Computed values

Task: estimate the DFT-r2SCAN result for Mo2 O9 Pr1 Sb1 (C2/c, No. 15).
Answer: electrons per atom (filled shells, Sb 5p) 1.5, band centre from the valence band top (filled shells, Sb 5p) -3.11 eV, electrons per atom (filled shells, O 2p) 4.8 and band centre from the valence band top (filled shells, O 2p) -2.54 eV

Q: What does DFT-r2SCAN give for intermetallic Sc₆AgZn₅ (Cmmm, No. 65)?
A: The electrons per atom (filled shells, Sc 3d) is 2.1, the band centre from the Fermi level (filled shells, Sc 3d) is -1.60 eV, the electrons per atom (filled shells, Ag 4d) is 9.7, the band centre from the Fermi level (filled shells, Ag 4d) is -5.45 eV, the electrons per atom (filled shells, Zn 3d) is 9.9 and the band centre from the Fermi level (filled shells, Zn 3d) is -7.25 eV.

Task: estimate the DFT-r2SCAN result for intermetallic Pd₅PtCu₆ (Cmmm, No. 65).
Answer: electrons per atom (filled shells, Pd 4d) 9.5, band centre from the Fermi level (filled shells, Pd 4d) -2.38 eV, electrons per atom (filled shells, Pt 5d) 9.2, band centre from the Fermi level (filled shells, Pt 5d) -2.71 eV, electrons per atom (filled shells, Cu 3d) 9.7 and band centre from the Fermi level (filled shells, Cu 3d) -2.00 eV

Task: estimate the r2SCAN+rVV10 result for the strontium lanthanum scandium telluride Sr₃La₃ScTe₈ (R-3m, No. 166).
Answer: electrons per atom (filled shells, La 5d) 2.0, electrons per atom (filled shells, La 4f) 0.2, band centre from the Fermi level (filled shells, La 4f) -2.80 eV, electrons per atom (filled shells, Sc 3d) 1.7, band centre from the Fermi level (filled shells, Sc 3d) -3.11 eV and electrons per atom (filled shells, Te 5s) 1.7

Task: estimate the DFT-r2SCAN result for La3 O14 Sb1 Si2 Zn3 (P321, No. 150).
Answer: electrons per atom (filled shells, Sb 5s) 0.7, band centre from the valence band top (filled shells, Sb 5s) -7.49 eV, electrons per atom (filled shells, Sb 5p) 1.0, band centre from the valence band top (filled shells, Sb 5p) -4.21 eV, electrons per atom (filled shells, Si 3p) 0.9 and band centre from the valence band top (filled shells, Si 3p) -4.18 eV

Task: estimate the r2SCAN+rVV10 result for gadolinium oxide bromide (GdOBr) (P4/nmm, No. 129).
Answer: electrons per atom (filled shells, Gd 5d) 1.2, band centre from the valence band top (filled shells, Gd 5d) -2.42 eV, electrons per atom (filled shells, Gd 4f) 7.1, band centre from the valence band top (filled shells, Gd 4f) -2.64 eV, electrons per atom (filled shells, O 2p) 4.8 and band centre from the valence band top (filled shells, O 2p) -1.97 eV

Task: estimate the DFT-r2SCAN result for intermetallic ZrCuAu₂Zn₂ (P-3m1, No. 164).
Answer: electrons per atom (filled shells, Zr 4d) 3.3, band centre from the Fermi level (filled shells, Zr 4d) -2.42 eV, electrons per atom (filled shells, Cu 3d) 9.8, band centre from the Fermi level (filled shells, Cu 3d) -2.84 eV, electrons per atom (filled shells, Au 5d) 9.6 and band centre from the Fermi level (filled shells, Au 5d) -5.28 eV

Q: What does r2SCAN+rVV10 give for the scandium niobium telluride ScNb₄Te₈ (P6₃/mmc, No. 194)?
A: The electrons per atom (filled shells, Te 5p) is 4.2 and the band centre from the Fermi level (filled shells, Te 5p) is -3.21 eV.

Task: estimate the DFT-r2SCAN result for the yttrium indium tin nitride Y₄InSnN (Cmcm, No. 63).
Answer: electrons per atom (filled shells, Sn 5s) 1.4, band centre from the Fermi level (filled shells, Sn 5s) -7.66 eV, electrons per atom (filled shells, Sn 5p) 3.3, band centre from the Fermi level (filled shells, Sn 5p) -2.14 eV, electrons per atom (filled shells, N 2p) 4.1 and band centre from the Fermi level (filled shells, N 2p) -3.94 eV

Q: What does DFT-r2SCAN give for the potassium barium ruthenium oxide K₂BaRuO₄ (I-4m2, No. 119)?
A: The electrons per atom (filled shells, O 2p) is 5.0 and the band centre from the valence band top (filled shells, O 2p) is -2.77 eV.

Task: estimate the DFT-r2SCAN result for the magnesium zinc nitride MgZn₂N₂ (P-3m1, No. 164).
Answer: electrons per atom (filled shells, Zn 3d) 10, band centre from the valence band top (filled shells, Zn 3d) -6.57 eV, electrons per atom (filled shells, N 2p) 4.9 and band centre from the valence band top (filled shells, N 2p) -3.06 eV

Task: estimate the r2SCAN+U result for the thallium strontium neptunium fluoride Tl₂SrNpF₈ (Pmmm, No. 47).
Answer: electrons per atom (filled shells, Np 5f) 3.6, band centre from the valence band top (filled shells, Np 5f) -1.00 eV, electrons per atom (filled shells, F 2p) 5.6 and band centre from the valence band top (filled shells, F 2p) -3.36 eV

Task: estimate the DFT-r2SCAN result for Pd3Cu3Zn2 (Pmmm).
Answer: electrons per atom (filled shells, Pd 4d) 9.5, band centre from the Fermi level (filled shells, Pd 4d) -3.02 eV, electrons per atom (filled shells, Cu 3d) 9.8, band centre from the Fermi level (filled shells, Cu 3d) -2.60 eV, electrons per atom (filled shells, Zn 3d) 10 and band centre from the Fermi level (filled shells, Zn 3d) -7.29 eV

Q: What does r2SCAN+U give for the bismuth cadmium plutonium oxide BiCdPuO₆ (P-31c, No. 163)?
A: The electrons per atom (filled shells, Pu 6d) is 1.6, the band centre from the valence band top (filled shells, Pu 6d) is -3.69 eV, the electrons per atom (filled shells, Pu 5f) is 4.7, the band centre from the valence band top (filled shells, Pu 5f) is -2.02 eV, the electrons per atom (filled shells, O 2p) is 4.7 and the band centre from the valence band top (filled shells, O 2p) is -2.37 eV.

Task: estimate the DFT-r2SCAN result for the scandium ruthenium gallium silicide Sc₃RuGa₃Si₂ (P-62m, No. 189).
Answer: electrons per atom (filled shells, Ga 4p) 2.3, band centre from the Fermi level (filled shells, Ga 4p) -3.72 eV, electrons per atom (filled shells, Si 3p) 3.1 and band centre from the Fermi level (filled shells, Si 3p) -3.25 eV

Q: What does r2SCAN+rVV10 give for C₅H₃CoN₈NaO₂ (C2/c, No. 15)?
A: The electrons per atom (filled shells, N 2p) is 3.2, the band centre from the valence band top (filled shells, N 2p) is -5.34 eV, the electrons per atom (filled shells, H 1s) is 0.6 and the band centre from the valence band top (filled shells, H 1s) is -6.76 eV.

Task: estimate the r2SCAN+rVV10 result for C₉H₁₉Cl₂N₃O₅Pt (P-1, No. 2).
Answer: electrons per atom (filled shells, N 2p) 3.8, band centre from the valence band top (filled shells, N 2p) -5.72 eV, electrons per atom (filled shells, H 1s) 0.6, band centre from the valence band top (filled shells, H 1s) -5.29 eV, electrons per atom (filled shells, Pt 5d) 7.9 and band centre from the valence band top (filled shells, Pt 5d) -3.34 eV

Task: estimate the DFT-r2SCAN result for intermetallic V₂Cr₆Mn (C2/m, No. 12).
Answer: electrons per atom (filled shells, V 3d) 3.9, band centre from the Fermi level (filled shells, V 3d) -1.49 eV, electrons per atom (filled shells, Cr 3d) 5.1, band centre from the Fermi level (filled shells, Cr 3d) -1.94 eV, electrons per atom (filled shells, Mn 3d) 5.7 and band centre from the Fermi level (filled shells, Mn 3d) -2.52 eV

Task: estimate the DFT-r2SCAN result for O8 Ra1 Si2 U1 (Cmcm, No. 63).
Answer: electrons per atom (filled shells, U 6d) 1.7, band centre from the valence band top (filled shells, U 6d) -3.09 eV, electrons per atom (filled shells, U 5f) 2.6, band centre from the valence band top (filled shells, U 5f) -1.48 eV, electrons per atom (filled shells, Si 3p) 0.9 and band centre from the valence band top (filled shells, Si 3p) -4.34 eV

Task: estimate the DFT-r2SCAN result for Sc5MgPt6 (Immm).
Answer: electrons per atom (filled shells, Sc 3d) 1.8, band centre from the Fermi level (filled shells, Sc 3d) -3.10 eV, electrons per atom (filled shells, Pt 5d) 9.1 and band centre from the Fermi level (filled shells, Pt 5d) -3.73 eV

Task: estimate the DFT-r2SCAN result for the tantalum iron phosphide TaFeP (Pnma, No. 62).
Answer: electrons per atom (filled shells, Ta 5d) 4.2, band centre from the Fermi level (filled shells, Ta 5d) -3.65 eV, electrons per atom (filled shells, Fe 3d) 7.1, band centre from the Fermi level (filled shells, Fe 3d) -2.14 eV, electrons per atom (filled shells, P 3p) 3.6 and band centre from the Fermi level (filled shells, P 3p) -5.99 eV

Task: estimate the DFT-r2SCAN result for SrAu3Ge (P4/nmm).
Answer: electrons per atom (filled shells, Au 5d) 9.7, band centre from the Fermi level (filled shells, Au 5d) -4.77 eV, electrons per atom (filled shells, Ge 4s) 1.6, band centre from the Fermi level (filled shells, Ge 4s) -9.20 eV, electrons per atom (filled shells, Ge 4p) 3.4 and band centre from the Fermi level (filled shells, Ge 4p) -3.66 eV

Task: estimate the DFT-r2SCAN result for intermetallic ZrAuZnGa (Pmmm, No. 47).
Answer: electrons per atom (filled shells, Ga 4s) 1.3, band centre from the Fermi level (filled shells, Ga 4s) -6.32 eV, electrons per atom (filled shells, Ga 4p) 2.6 and band centre from the Fermi level (filled shells, Ga 4p) -3.04 eV

Q: What does r2SCAN+rVV10 give for Ga1 P1 Se4 (C222₁, No. 20)?
A: The electrons per atom (filled shells, Ga 4s) is 1.1, the band centre from the valence band top (filled shells, Ga 4s) is -7.37 eV, the electrons per atom (filled shells, Ga 4p) is 1.7, the electrons per atom (filled shells, P 3p) is 3.0, the electrons per atom (filled shells, Se 4p) is 4.3 and the band centre from the valence band top (filled shells, Se 4p) is -2.61 eV.

Q: What does DFT-r2SCAN give for intermetallic Fe₃Co₅ (Fmmm, No. 69)?
A: The electrons per atom (filled shells, Fe 3d) is 6.7, the band centre from the Fermi level (filled shells, Fe 3d) is -3.13 eV, the electrons per atom (filled shells, Co 3d) is 7.7 and the band centre from the Fermi level (filled shells, Co 3d) is -3.20 eV.

Q: What does DFT-r2SCAN give for LaPt3Sb (I4mm)?
A: The electrons per atom (filled shells, Sb 5s) is 1.5, the band centre from the Fermi level (filled shells, Sb 5s) is -10.66 eV, the electrons per atom (filled shells, Sb 5p) is 3.3 and the band centre from the Fermi level (filled shells, Sb 5p) is -4.54 eV.

Task: estimate the DFT-r2SCAN result for BaRhPF (P4/nmm).
Answer: electrons per atom (filled shells, Ba 5p) 5.9, band centre from the Fermi level (filled shells, Ba 5p) -13.85 eV, electrons per atom (filled shells, Rh 4d) 8.3, band centre from the Fermi level (filled shells, Rh 4d) -3.67 eV, electrons per atom (filled shells, P 3p) 3.8 and band centre from the Fermi level (filled shells, P 3p) -4.36 eV

Q: What does DFT-r2SCAN give for intermetallic YAu₃Ga₂ (C2/m, No. 12)?
A: The electrons per atom (filled shells, Ga 4p) is 2.5 and the band centre from the Fermi level (filled shells, Ga 4p) is -3.47 eV.

Task: estimate the DFT-r2SCAN result for Sc2Hf2Sn2C (I4/mmm).
Answer: electrons per atom (filled shells, Sn 5p) 3.2, band centre from the Fermi level (filled shells, Sn 5p) -2.51 eV, electrons per atom (filled shells, C 2p) 3.3 and band centre from the Fermi level (filled shells, C 2p) -3.72 eV

Task: estimate the DFT-r2SCAN result for intermetallic CaMg₄Ag (Pmma, No. 51).
Answer: electrons per atom (filled shells, Ag 4d) 9.9 and band centre from the Fermi level (filled shells, Ag 4d) -5.54 eV

Q: What does DFT-r2SCAN give for NiIr2Te4 (Fd-3m)?
A: The electrons per atom (filled shells, Ir 5d) is 8.0, the band centre from the Fermi level (filled shells, Ir 5d) is -3.03 eV, the electrons per atom (filled shells, Ni 3d) is 9.0, the band centre from the Fermi level (filled shells, Ni 3d) is -1.70 eV, the electrons per atom (filled shells, Te 5s) is 1.8 and the band centre from the Fermi level (filled shells, Te 5s) is -12.21 eV.

Q: What does r2SCAN+U give for the indium chromium fluoride In₃CrF₆ (R-3, No. 148)?
A: The electrons per atom (filled shells, F 2p) is 5.6 and the band centre from the valence band top (filled shells, F 2p) is -5.43 eV.